Calculated properties

Crystal; Space group; System; Theory; Remark; Surface energy σ [J/m2]
tetragonal BaPdGa6 (111); No. 123; -; r2SCAN+rVV10; -; 1.09
orthorhombic Mg3In3Bi (010); No. 65; -; r2SCAN+rVV10; -; 0.38
Ca2MnO4; Pbam; (101) surface; DFT (r2SCAN); -; 0.97
tetragonal Gd2RhAg (102); No. 123; -; DFT (r2SCAN); -; 0.94
tetragonal Zr2MoCN (111); No. 129; -; DFT (r2SCAN); -; 2.24
hexagonal La3InTh2N4 (10-16); No. 194; -; DFT (r2SCAN); -; 1.03
orthorhombic AcNi2As2 (113); No. 62; spin-paired calculation; DFT (r2SCAN); -; 1.12
tetragonal Sr2CoGeO6 (111); No. 123; -; DFT (r2SCAN); -; 1.08
rhombohedral Zr4W3Re5 (01-18); No. 166; -; DFT-PBEsol; -; 3.10
TiP2; I4/mcm; (110) surface; DFT (r2SCAN); -; 1.23
trigonal Hf2Ru5Ga2 (11-20); No. 156; -; DFT (r2SCAN); -; 2.19
monoclinic CuIn8Ga7Al16O48 (100); No. 3; -; DFT (r2SCAN); -; 0.63
hexagonal YAl3C3 (10-11); No. 194; -; r2SCAN+rVV10; may be polar; 2.26
tetragonal ScW2Mo (001); No. 129; -; DFT (r2SCAN); -; 0.82
orthorhombic Ti4ZnN2 (011); No. 63; -; DFT (r2SCAN); -; 2.23
rhombohedral MgHgTe2 (01-18); No. 160; -; r2SCAN+rVV10; -; 0.36